r2SCAN+rVV10 predicts that tetragonal NdOBr(001) with a tetragonal Zr$_{2}$Si(001) overlayer (remark: this method failed a lab check: work of separation) has a work of separation of 0.84 J/m².
HSE06 gives the SiO$_{2}$/Si$_{0.5}$Ge$_{0.5}$(001) heterojunction with an interfacial Cl interstitial (1.62×10¹⁴ per cm²) (remark: a nearly equal site gives another shift; energies inside the insulator are largely the cost of charging the slab; an idealized interface; this method failed its lab check) an energy relative to the main interface site (as an interstitial, in the interior of Si0.5Ge0.5) of 2.21 eV and an energy relative to the main interface site (as an interstitial, in the interface) of 0.00 eV.
r2SCAN with HSE06 band edges predicts that ZnO(10$\bar{1}$0) with a CrB overlayer (remark: this method failed its lab check) has an electron barrier of -0.08 eV and a hole barrier of 2.58 eV.
When the interface of Ge with HfO2 is measured, the valence band offset is 3 eV (Ge's edge is the higher, film, oxide grown by MOCVD, internal photoemission) and the conduction band offset is 2 eV (HfO2's edge is the higher, film, ALD with H2O, local epitaxy on Ge, internal photoemission). r2SCAN+rVV10 with HSE06 band edges gives Fd-3m Ge(111) on Fm-3m HfO2(111) a valence offset (film less substrate) of 3.19 eV and a conduction offset (film less substrate) of -1.57 eV.
r2SCAN predicts that crystalline MoAlC$_{2}$ deposited on a-Al$_{2}$O$_{3}$, with 7 interfacial O atoms per nm² (remark: a learned potential made the glass) has a work function of the parted electrode of 5.120 eV.
r2SCAN+rVV10 with HSE06 band edges predicts that YF3(010) on Cu2ZnGeS4(110) has a valence offset (film less substrate) of -4.97 eV and a conduction offset (film less substrate) of 3.68 eV.
r2SCAN+rVV10 with HSE06 band edges gives the hexagonal InGaO$_{3}$(10$\bar{1}$2)/orthorhombic Ag$_{3}$PS$_{4}$(100) heterojunction a valence offset (film less substrate) of -2.26 eV and a conduction offset (film less substrate) of -1.26 eV.
r2SCAN+rVV10 predicts that the cubic BeS(110)/cubic BAs(110) heterojunction has a valence offset (film less substrate) of -2.41 eV.
r2SCAN+rVV10 with HSE06 band edges predicts that C2/m Ti8Se3(001) on F-43m AlP(110) (remark: this method failed a lab check: a barrier's change between two metals on one substrate) has an electron barrier of 0.67 eV and a hole barrier of 1.60 eV.
r2SCAN+rVV10 gives TaN(10$\bar{1}$0) (P$\bar{6}$m2) with a cubic HfN(100) overlayer a work of separation of 2.38 J/m², a shortest distance across of 2.22 Å and a contact potential of -3.23 eV.
r2SCAN+rVV10 with HSE06 band edges predicts that monolayer GaS on Ta2Se (remark: this method failed a lab check: a barrier's change between two contacts, against spectra) has an electron barrier of 0.38 eV and a hole barrier of 2.895 eV.
r2SCAN with HSE06 band edges predicts that Y on ZnO(10-10) (remark: this method failed its lab check) has an electron barrier of -0.05 eV and a hole barrier of 2.55 eV.
r2SCAN with hybrid band edges predicts that amorphous Hf0.8Ge0.2O2 on Si (remark: a learned potential made the glass; this method failed its lab check) has an electron barrier of 1.753 eV and a hole barrier of 3.199 eV.
r2SCAN+rVV10 predicts that hexagonal AlN(10$\bar{1}$0) with an orthorhombic ZrO$_{2}$(100) overlayer has a work of separation of 2.35 J/m², a shortest distance across of 1.79 Å and an interface dipole of 0.19 eV.
r2SCAN predicts that an a-Be$_{0.8}$Hf$_{0.2}$O$_{1.2}$/GaN stack (remark: a learned potential made the glass) has an insulator density of 4.647 g/cm³ and an insulator's optical permittivity of 3.065.
r2SCAN predicts that CdSe(000$\bar{1}$) with a PtGa$_{2}$ overlayer has an interface energy of 0.38 J/m².